Simulation summary

1. Cs2Ta3I5Cl4 (C2/m): rev-vdW-DF2 (remark: the crystal is unstable) energy to give off solid I 0.60 eV per I atom